First-principles data

With r2SCAN, we obtain for B6Ta2Y (P6/mmm) an Y-site Vzz of 1.69 ×10²¹ V/m², an EFG asymmetry parameter η at the Y site of 0.00, a Ta-site Vzz of 13.0 ×10²¹ V/m², an EFG asymmetry parameter η at the Ta site of 0.00, a Ta quadrupolar coupling magnitude of 996 MHz and a highest Ta NQR frequency of 213 MHz.
Calculations on Au2RbS2Tl (Amm2) with r²SCAN+rVV10 yield a volume of 27.6 Å³/atom.